Compound  Space group  Case  Theory  Mean Mg–neighbor distance (6 nearest neighbors) [Å]
ordered Mg0.5Cd0.5Te  Pmmn  2/2 superlattice  DFT-r2SCAN  2.989